Calculated properties

## ligand-transfer intermediate in the gas-phase reaction MoO2F2 + AlH(CH3)2 → MoH(O)2F + Al(CH3)2F, S = 0, new bonds formed and old bonds not yet broken
ωB97X-D3(BJ) results
Mo–F distance (bond broken in the reaction): 2.12 Å
bond order (Mayer) of the Mo–F bond broken on going from reactants to products: 0.31
Al–H distance (bond broken in the reaction): 1.78 Å
bond order (Mayer) of the Al–H bond broken on going from reactants to products: 0.32
separation of the molybdenum and hydrogen atoms between which the reaction forms a bond: 1.81 Å
Mayer bond index of the Mo-H bond that the reaction creates: 0.59

## amorphous In-Zn-O with In:Zn = 5:1, O atom (neighbours Zn at 1.98 Å (which has 4 O), In at 2.08 Å (5 O), In at 2.16 Å (5 O), In at 2.31 Å (6 O); 2.43 Å from the defect) at interstitial H (charge 0; as H on metal; nearest metals Zn at 1.7 Å, In at 2.1 Å, In at 3.0 Å, In at 3.1 Å and In at 3.2 Å)
LAK on r2SCAN geometries results
remark: a learned potential made the glass; the structure isn't a minimum in HSE06; this form is never the stable one in HSE06
site-projected s spin magnetisation (PAW sphere): 0.004 electrons
p-orbital spin population in the atom's PAW sphere: 0.083 electrons

## bare TiN(100), surface Ti atom (bonded to 5 N, and to Si of the adsorbate; 0.1 Å below the adsorbate-free surface's top heavy atom) beside intact adsorbed Si2Cl6, coverage 0.86 per nm²
r2SCAN on r2SCAN+rVV10 geometries results
remark: partly dissociated, with a bond stretched by over 18%
atoms-in-molecules (AIM) charge on Ti in the ground state: 1.77 e
Bader charge on Ti in the core-hole state, including the charge of the hole: 1.39 e

## tantalum nitride (TaN) in P-6m2, hexagonal, C bound to the Ta vacancy
RPBE on rescaled r2SCAN geometries results
remark: not checked against measurements
log₁₀ cv for 50% C trapping at 100 °C (cv in vacancies per host atom): -35.4
log₁₀ cv for 50% C trapping at 400 °C (cv in vacancies per host atom): -19.6
log₁₀ cv for 50% C trapping at 800 °C (cv in vacancies per host atom): -12.3

## pristine Al(111) surface, etch step HCl(g) → Cl (on 1 Al) + H (on 3 Al) (HCl breaking its H-Cl bond), 1.10 nm² surface cell
r2SCAN+rVV10 results
remark: not checked against measurements
Ea from the adsorbed state: 0.24 eV
saddle-point energy relative to the separated reactants: 0.06 eV
energy barrier for the back reaction: 1.21 eV

## intermetallic CaCuBi in P6_3/mmc, hexagonal, geometry optimized at the r²SCAN level
PBEsol results
remark: without dispersion, so weakly bound layers or chains may lie too far apart; its Fermi surface is small, so slight doping could change this greatly; it has a gap, or nearly one, in some functional, so may be no metal
ballistic-limit conductance per cross-sectional area, current crossing the (0001) plane: 0.0220 ×10¹⁵ S/m²
ballistic-limit conductance per cross-sectional area, current crossing the (10-10) plane: 0.0477 ×10¹⁵ S/m²
ballistic-limit conductance per cross-sectional area, current crossing the (11-20) plane: 0.0489 ×10¹⁵ S/m²
ballistic-limit conductance per cross-sectional area, current crossing the (10-11) plane: 0.0443 ×10¹⁵ S/m²

## Ti on Se's site in free-standing monolayer 2H-MoSe2
dielectric-dependent range-separated hybrid r2SCAN results
remark: such values missed their lab check
(+1/0) CTL above the VBM: 0.53 eV
(+1/0) CTL below the CBM: 1.91 eV
CTL (+1/0) w.r.t. vacuum: -5.46 eV
(0/-1) CTL above the VBM: 2.21 eV
(0/-1) CTL below the CBM: 0.22 eV
CTL (0/-1) w.r.t. vacuum: -3.77 eV

## one Sc atom on defect-free freestanding single-layer 1H-TaS2
rev-vdW-DF2 results
remark: not checked against measurements
cross-layer diffusion barrier starting at the landing site: 4.32 eV

## gas-phase reaction Cu(acac)(SMe2) → Cu(acac) + Me2S, acac: acetylacetonato
PBE0-D3(BJ) results
interatomic distance from copper to the sulfur atom of the leaving ligand in the reactant: 2.120 Å
total Wiberg-Mayer bond index to the leaving ligand: 0.42
inverse compliance constant of the breaking bond: 145 N/m
Bader charge of the leaving ligand in the reactant: 0.12 e
electronic dissociation energy to unrelaxed fragments: 154 kJ mol⁻¹

## P substituting Cu at the metastable Σ5 (310)[001] symmetrical tilt grain boundary of θ-CuAl2, A = 0.91 nm² per solute
PBEsol results
remark: not checked against measurements; the solute relaxes over 1 Å off that site
energy change on moving the solute from a substitutional site in bulk CuAl2 to the most stable segregation site: -0.40 eV

## amorphous Al2O3 with 7.2 OH per nm², reaction O-H* + MoO2Cl2 → O-MoO2Cl* + HCl at a full inhibitor layer of chlorotrimethylsilane (bound by SiMe3Cl + H* → SiC3H9* + HCl; 2.7 per nm²), 1.11 nm² cell, gas at 10 Pa
transition-state theory on optB88-vdW//r2SCAN+rVV10 results
remark: not checked against measurements; one patch of a glass that a learned potential made; the slab has a lower form; with estimated vibrations
log₁₀ of the net reaction rate per surface site (s⁻¹) at 250 °C, side reactions ignored: -2.3
log₁₀ of the net reaction rate per surface site (s⁻¹) at 400 °C, side reactions ignored: -2.1
log₁₀ of the net reaction rate per surface site (s⁻¹) at 550 °C, side reactions ignored: -1.9

## InGaZnO4 in the R3m structure with 25% Sc occupancy of the Ga positions (dopant density 3.1×10²¹ cm⁻³), layered Ga/Zn ordering, periodically repeated neutral impurities, r2SCAN lattice of the pure host crystal, spin-orbit coupling not included
TASK on r2SCAN geometries results
remark: not checked against measurements
host-band free-carrier count per dopant: 0.00

## amorphous In-Ga-Zn oxide (In:Ga:Zn = 2:2:1), O atom (bonded to 1 In, 1 Ga and 1 Zn; 3.90 Å from the defect) at interstitial H (charge +1; as a hydroxyl; nearest metals In at 2.3 Å, In at 2.6 Å, In at 2.7 Å, In at 2.7 Å and Ga at 3.0 Å)
HSE06 on r2SCAN geometries results
remark: such values missed their lab check; a learned potential made the glass; includes a lasting rearrangement of the glass
¹⁷O NMR quadrupolar coupling parameter C_Q: 4.34 MHz

## InGaZnO4 with an amorphous structure, Ga atom (bonded to 5 O; 3.28 Å from the defect) at an O vacancy holding one H (charge -1; as H on metal; the missing O was bonded to 3 In and 1 Zn; nearest metals Zn at 1.5 Å, Zn at 1.7 Å, Zn at 1.8 Å, Zn at 2.4 Å and Zn at 3.2 Å)
r²SCAN results
remark: not checked against measurements; a learned potential made the glass; metals trap two of the electrons, and in HSE06 such forms are almost never as stable as charge +1; includes a lasting rearrangement of the glass; without the cell's charged background, about 0.2 eV higher per unit of positive charge; with the core hole its sign may differ
initial-state Ga 1s core-level binding energy shift relative to the Ga average in the defect-free film: 0.00 eV
Ga 1s BE shift (initial state only, same atom, defective minus pristine): 0.09 eV

## intermediate of the gas-phase reaction Al(CH3CH(CH3)O)(CH3)2 + HOSiH2OSiH2OH → Al(OSiH2OSiH2OH)(CH3CH(CH3)O)(CH3) + CH4, singlet, whose only reacting bonds are the old H-O and the new Al-O and the new H-C; path: direct proton transfer from the second OH; second reactant: a molecular model of a pair of neighbouring silanols; surface modeled: silica
ωB97X-D3(BJ) results
Al–C distance (bond broken in the reaction): 3.45 Å
bond order (Mayer) of the Al–C bond broken on going from reactants to products: 0.06
H-O distance (shorter bond that the reaction breaks): 0.97 Å
H-O Mayer bond order (shorter bond that the reaction breaks): 0.87
H-O distance (longer bond that the reaction breaks): 2.66 Å
H-O Mayer bond order (longer bond that the reaction breaks): 0.00

## sinoite (Si2N2O), Zn-on-Si substitution (ZnSi), defect charge +1, electron spin 3/2, point symmetry ~C1
DD-PBE0 on HSE06 geometries results
remark: not fully relaxed
total spin population on the N atoms: 2.76 electrons
total spin population on the O atoms: 0.19 electrons
total spin population on the Si atoms: 0.01 electrons
total spin population on the Zn atoms: 0.04 electrons

## molybdenum carbide (MoC) in P-6m2, hexagonal, Ru-on-Mo substitution (RuMo), chemical-potential range limited by precipitation of the pure elements or by vacancies forming spontaneously, without other compounds as competing phases
optB86b-vdW on r2SCAN geometries results
remark: not checked against measurements
Ru impurity formation energy in the Mo-rich limit, referenced to bulk Ru: 0.98 eV
Ru impurity formation energy in the C-rich limit, referenced to bulk Ru: 0.53 eV

## wurtzite AlN with Zn on 4.17% of the cation sites and Ta on 2.08% of the cation sites, stress-free, one quasi-random Al45Zn2TaN48 cell, lowest unconstrained path found for polarization reversal in 48 formula units
r²SCAN results
remark: not checked against measurements
polarization reversal barrier: 87.1 meV per formula unit

## gas-phase electron-impact dissociative ionization SiH(OH)3 + e⁻ → OH⁺ + SiH(OH)2 + 2e⁻
ωB97M-V//ωB97X-D3(BJ) results
remark: not checked against measurements
minimum energy thermochemically required for the reaction at 0 K: 18.79 eV

## nitrogen substituted for oxygen at the head-to-tail 90° domain wall on the (011) plane of Hf0.5Zr0.5O2 (space group Pca2_1), a twin that exchanges b and c, by the operation (a,c,b), cations ordered in planes that alternate along a, charge -1, defect at (0.25, 0.75, 0.75) of the non-polar parent's cell, 3-fold O site, one defect per 75 Å² of wall
r2SCAN+rVV10 results
remark: not checked against measurements; the periodic cell distorts the wall's potential step; uncorrected for its images' field, which can attract the wall
magnitude of the defect energy difference between the two domains: 0.000 eV

## Hf0.5Zr0.5O2:Sc (6.25 cat%) in the monoclinic P21/c phase with compensating V_O on 1.56% of sites, film constrained in plane to the (111) net of the polar phase, biaxially strained by +1%, own lowest-energy orientation, alloy modeled by one Hf15Zr15Sc2O63 SQS
r2SCAN+rVV10 results
Born effective charge Z* of Sc (average): 3.90 e
Born effective charge Z* of Hf (average): 5.17 e
Born effective charge Z* of Zr (average): 5.26 e
Born effective charge Z* of O (average): -2.61 e

## elementary step CH3CH2I* + * → CH3CHI* + H* on Ru(0001)
rev-vdW-DF2 results
remark: this method missed its lab check; only an estimate, as no saddle converged; further bonds break past the saddle; the top lies below the separated reactants or products
activation energy (Ea) relative to the adsorbed reactant state: 0.15 eV
Ea,app (from the gas-phase reactant): -1.28 eV

## NiSi in Pnma, free-standing 1.11 nm thick (001) film, 16 atomic layers, both faces Si-terminated and cut 0.59 Å above the next Ni layer, 300 K, current along [100]
RPBE on rescaled r2SCAN geometries results
remark: not checked against measurements
ballistic conductance divided by width (Gb/W): 6.09 G₀/nm
area-specific ballistic conductance G_bal/A: 0.417 ×10¹⁵ S/m²
Sharvin conductance per unit area relative to the bulk value: 0.654
conductivity relative to bulk at the same constant relaxation time: 0.405

## Pca2₁ ZrO2 with Sc on 3.12% and Nb on 3.12% of the cation sites, zero external stress, one Zr30ScNbO64 SQS supercell, one domain, index 1 for the long axis and 3 for the polar axis, pointing along P relative to fluorite
r2SCAN+rVV10 results
remark: not checked against measurements
C11: 370 GPa
C22: 385 GPa
C33: 373 GPa
C23: 124 GPa
C13: 107 GPa
C12: 143 GPa

## reaction Al(CH3)2ClI* + TaI4* → Ta(CH3)I4* + Al(CH3)ClI* on the Al-terminated Al3Ta(110) surface
harmonic transition-state theory on r2SCAN+rVV10//rev-vdW-DF2 results
remark: the same calculation in rev-vdW-DF2 missed its lab check on barriers; only an estimate, as no saddle converged
log10(kf/s⁻¹) at 200 °C, per site at unit coverages: -8.5
log10(kf/s⁻¹) at 300 °C, per site at unit coverages: -5.0
log10(kf/s⁻¹) at 400 °C, per site at unit coverages: -2.5
log10 of the reverse rate constant in s⁻¹ at 300 °C, per site at unit coverages: -0.8

## solid Ti(C5Me5)2(NH2), molecular crystal in the P21/c structure, primitive cell of 4 formula units
r2SCAN-D4//rev-vdW-DF2 results
remark: the same calculation in rev-vdW-DF2 missed its lab check on differences between like compounds
static-lattice sublimation energy: 103.8 kJ mol⁻¹
sublimation enthalpy at 298 K from the static energy with a −2RT correction: 98.9 kJ mol⁻¹
DFT-D4 dispersion term in the electronic sublimation energy: 71.4 kJ mol⁻¹

## Si-terminated MoSi2(10-11) slab (hexagonal bulk structure) with SiH3 adsorbed
rev-vdW-DF2 results
remark: some starts fell apart, so it may be short-lived
nearest-neighbour distance from adsorbate Si to surface Si: 2.33 Å
nearest surface Mo distance from adsorbate Si: 2.70 Å
nearest surface Mo distance from adsorbate H: 1.84 Å
longest intra-adsorbate Si-H bond length: 1.69 Å

## amorphous In-Ga-O with In:Ga = 1:5, H atom (neighbours Ga at 1.53 Å (which has 3 O); nearest O at 2.38 and 2.65 Å) at interstitial H (charge -1; as H on metal; nearest metals Ga at 1.5 Å, Ga at 2.8 Å, Ga at 3.1 Å, Ga at 3.3 Å and In at 3.4 Å)
r²SCAN results
remark: such values missed their lab check, which had only other elements; a learned potential made the glass; usually not the lowest form at this charge
²H NMR quadrupolar coupling parameter C_Q: 0.082 MHz
electric-field-gradient (EFG) asymmetry η: 0.04

## CCC(C)O on Mo(321)
rev-vdW-DF2 results
nearest surface Mo distance from adsorbate C: 2.05 Å
nearest surface Mo distance from adsorbate O: 2.18 Å
largest C-C bond length inside the adsorbate: 1.51 Å
carbon–oxygen bond length in the adsorbate: 1.39 Å

## reaction Ti(CH3CH(CH2)CH3)CpCl2* + H* → TiCpCl2* + CH3CH(CH3)CH3* on Al-terminated γ-TiAl(110)
harmonic transition-state theory on RPBE//rev-vdW-DF2 results
remark: the barrier may be far too high, as the path may not begin at the reactant's lowest pose
log10(kf/s⁻¹) at 200 °C, per site at unit coverages: 0.4
log10(kf/s⁻¹) at 300 °C, per site at unit coverages: 2.7
log10(kf/s⁻¹) at 400 °C, per site at unit coverages: 4.3

## Si-terminated Mo3Si(110) with one Mo atom 0.6 Å below the surface replaced by Al
rev-vdW-DF2 results
remark: this method missed its lab check on pure metals
substitution energy E_sub (Al on the Mo site, elemental solid reference states): 0.17 eV
seg. energy (ref. like site at depth 4.1 Å, negative favors this site): -0.58 eV

## Si-Si bond cleavage in Si(SiH3)2(OH)-SiH3 (a cluster model of silicon) by HF2⁻ in aqueous solution, explicit solvation by 6 further H2O, 1 mol dm⁻³ etchant, by an associative mechanism
r2SCAN-D4/SMD//B3LYP-D4 results
remark: this method missed its lab check; the change with temperature is unreliable
log10 of the Eyring rate constant per bond (s⁻¹) at 80 °C and 1 M etchant: -1.4